Li4NiSeO6 in #5
functional: r²SCAN+U
hull distance: 0.0 meV atom⁻¹
ρ: 4.23 g/cm^3

CaRhSb in #62
functional: r2SCAN
volume-normalized absorption cross section of a small nanosphere in water (400–700 nm): 23 μm²/μm³
volume-normalized absorption cross section of a small nanosphere in water (700–1350 nm): 9.0 μm²/μm³